Calculated properties

## In<sub>4</sub>Ga<sub>2</sub>AsSb<sub>5</sub> (P3m1, trigonal), Sn replacing In (Sn<sub>In</sub>) (site 2 of 4), 1 out of 12
r2SCAN meta-GGA results
remark: doubtful
ΔE<sub>sub</sub>: 0.74 eV

## Ir<sub>4</sub>Si<sub>5</sub> (P2<sub>1</sub>/m, monoclinic), Sn replacing Ir (Sn<sub>Ir</sub>) (next to 3 Ir and 7 Si), 1 out of 16
r2SCAN meta-GGA results
ΔE<sub>sub</sub>: 4.64 eV

## Al<sub>5</sub>Se<sub>8</sub> (001) (F-43m, cubic), 10.4 Å slab
DFT (PBEsol) results
N(E) within ~0.2 eV of E<sub>F</sub>: 0.349 states/eV per atom

## MgZr<sub>2</sub>In (P4/mmm, tetragonal)
DFT (PBEsol) results
N(E) within ~0.4 eV of E<sub>F</sub>: 0.823 states/eV per atom